Q: What does PET-OMat-S+D3(BJ) (machine-learned potential) give for platinum silver sulfide (Pt2AgS3) (P-3m1)?
A: The shear modulus (Hill average) is 28.09 GPa, the Young's modulus (Hill average) is 75.42 GPa, the elastic constant C11 is 143.2 GPa, the elastic constant C12 is 63.36 GPa, the elastic constant C13 is 58.17 GPa and the elastic constant C33 is 91.93 GPa.

Q: What does DFT (PBEsol) give for the (110) surface of Fe4Al3Si (P4/mmm) (7.9 Å film)?
A: The net moment is 0.54 μB per atom.

Q: What does TASK give for yttrium scandium gallium nitride (YSc6GaN8) (Pmm2)?
A: The computed widest gap near the Fermi level is 1.012 eV and the computed gap between filled and empty levels is 1.012 eV.

Q: What does HISS give for the (100) surface of RbSnCl3 (P21/m) (10.9 Å film)?
A: The computed smallest direct gap is 4.585 eV.

Q: What does r²SCAN+D3(BJ) give for the (10-11) facet of ilmenite-type zinc metagermanate (R-3) (16.5 Å thick film)?
A: The surface energy is 1.80 J/m².

Task: estimate the r2SCAN meta-GGA result for the (10-10) facet of Y-Cu-Ga-Al compound Y3CuGa2Al3 (P-62m) (6.0 Å thick film).
Answer: work function 3.34 eV

Q: What does DFT (PBEsol) give for the (101) facet of palladium arsenide (Pd4As) (P-42_1c) (7.6 Å thick film)?
A: The surface energy is 1.61 J/m².

Task: estimate the DFT (PBEsol) result for ordered Hf1.5Zr0.5Mn (P4/mmm).
Answer: lattice constant a 3.151 Å and lattice constant c 10.50 Å

Task: estimate the SevenNet-l3i5 (machine-learned potential) result for the (010) facet of trilithium tantalate (C2/m) (7.6 Å thick film).
Answer: surface energy 1.36 J/m²

Q: What does DFT-LDA give for the (001) facet of FO3SeY (P2_1/c) (7.0 Å thick film)?
A: The electron affinity is 2.41 eV.

Q: What does MS-B86bl give for the (100) facet of scandium gold oxide (Sc3AuO6) (P-1) (9.6 Å thick film)?
A: The electron affinity is 3.08 eV.

Q: What does DFT (PBEsol) give for the (110) facet of ordered Hg0.5Zn0.5S0.5Se0.5 (P222_1) (12.2 Å thick film)?
A: The ionization potential is 5.59 eV.